Crystal  Space group  Theory  Remark  Result
orthorhombic Ca$_{2}$ScGaS$_{5}$  Cmc2$_{1}$  DFT-r2SCAN  signs depend on the cell's orientation  piezoelectric strain constant d15 8.0 pC/N; piezoelectric strain constant d24 1.8 pC/N; piezoelectric strain constant d31 1.5 pC/N; piezoelectric strain constant d32 -2.1 pC/N; piezoelectric strain constant d33 7.9 pC/N
Ga3AlN4  Cm  DFT-r2SCAN  signs depend on the cell's orientation  piezoelectric strain constant d31 2.0 pC/N; piezoelectric strain constant d32 -0.8 pC/N; piezoelectric strain constant d33 -1.2 pC/N; piezoelectric strain constant d35 0.1 pC/N
rhombohedral Zn$_{4}$TeSe$_{3}$  R3m  r2SCAN+rVV10 and r2SCAN  signs depend on the cell's orientation  piezoelectric strain constant d15 0.0 pC/N; piezoelectric strain constant d22 -0.1 pC/N; piezoelectric strain constant d31 0.1 pC/N; piezoelectric strain constant d33 0.3 pC/N
monoclinic ZnBeSe$_{2}$  Cm  DFT-r2SCAN  signs depend on the cell's orientation  piezoelectric strain constant d11 0.7 pC/N; piezoelectric strain constant d12 -0.3 pC/N; piezoelectric strain constant d13 0.2 pC/N; piezoelectric strain constant d15 1.5 pC/N; piezoelectric strain constant d24 0.3 pC/N; piezoelectric strain constant d26 -1.5 pC/N
tetragonal Hf$_{2}$Ni$_{2}$InSb  I-42d  DFT-r2SCAN  signs depend on the cell's orientation  piezoelectric strain constant d14 0.9 pC/N; piezoelectric strain constant d36 0.7 pC/N
Gd3ScO6  Cmc21  r2SCAN and HSE06  signs depend on the cell's orientation  piezoelectric strain constant d15 1.2 pC/N; piezoelectric strain constant d24 8.8 pC/N; piezoelectric strain constant d31 -2.1 pC/N; piezoelectric strain constant d32 2.3 pC/N; piezoelectric strain constant d33 0.3 pC/N
Mg4Te3Se  P-4m2  r2SCAN+rVV10 and r2SCAN  signs depend on the cell's orientation  piezoelectric strain constant d15 8.6 pC/N; piezoelectric strain constant d31 4.5 pC/N
hexagonal NaSrAs  P-62m  r2SCAN+rVV10 and r2SCAN  signs depend on the cell's orientation  piezoelectric strain constant d11 -1.8 pC/N
brownmillerite-type dicalcium aluminate  -  DFT-r2SCAN  signs depend on the cell's orientation  piezoelectric strain constant d15 -4.3 pC/N; piezoelectric strain constant d24 -0.8 pC/N; piezoelectric strain constant d31 -3.9 pC/N; piezoelectric strain constant d32 0.7 pC/N; piezoelectric strain constant d33 2.4 pC/N
Gd(NO3)(OH)2  P21  r2SCAN+rVV10 and HSE06  signs depend on the cell's orientation  piezoelectric strain constant d14 0.7 pC/N; piezoelectric strain constant d16 0.1 pC/N; piezoelectric strain constant d21 -0.3 pC/N; piezoelectric strain constant d22 1.7 pC/N; piezoelectric strain constant d23 1.9 pC/N; piezoelectric strain constant d25 -3.4 pC/N
Janus SnSeS  P3m1  r2SCAN+rVV10 and r2SCAN  signs depend on the cell's orientation  piezoelectric strain constant d15 -5.9 pC/N; piezoelectric strain constant d22 1.7 pC/N; piezoelectric strain constant d31 0.2 pC/N; piezoelectric strain constant d33 -2.6 pC/N
tetragonal Mg$_{2}$TeSe  I-42d  r2SCAN+rVV10 and r2SCAN  signs depend on the cell's orientation  piezoelectric strain constant d14 -8.9 pC/N; piezoelectric strain constant d36 -8.6 pC/N
monoclinic MgP$_{3}$O$_{9}$  Cc  r2SCAN and HSE06  signs depend on the cell's orientation  piezoelectric strain constant d31 -2.3 pC/N; piezoelectric strain constant d32 -7.6 pC/N; piezoelectric strain constant d33 3.1 pC/N; piezoelectric strain constant d35 3.0 pC/N
monoclinic Gd$_{4}$Al$_{4}$O$_{11}$  Pm  r2SCAN and PBEsol  signs depend on the cell's orientation  piezoelectric strain constant d31 -0.6 pC/N; piezoelectric strain constant d32 0.2 pC/N; piezoelectric strain constant d33 0.2 pC/N; piezoelectric strain constant d35 -0.5 pC/N
LiHgPO4  P-421m  DFT-r2SCAN  signs depend on the cell's orientation  piezoelectric strain constant d14 -6.6 pC/N; piezoelectric strain constant d36 -2.2 pC/N
triclinic BaAg$_{2}$SnSeS$_{3}$  P1  r2SCAN+rVV10 and r2SCAN  signs depend on the cell's orientation  piezoelectric strain constant d31 2.6 pC/N; piezoelectric strain constant d32 -1.1 pC/N; piezoelectric strain constant d33 -1.4 pC/N; piezoelectric strain constant d34 -0.7 pC/N; piezoelectric strain constant d35 -7.1 pC/N; piezoelectric strain constant d36 6.0 pC/N